Computed values

## Co2NiSi6 [I4/mmm]
PBE results
theoretical bandgap energy: 0.00 eV

## HfTaNbC3 [Imm2]
rev-vdW-DF2 results
theoretical bandgap energy: 0.00 eV

## MoCrBiAgO8 [I-4]
PBEsol+U results
theoretical bandgap energy: 1.36 eV

## V2CoNiSiGe [I212121]
r2SCAN results
theoretical bandgap energy: 0.00 eV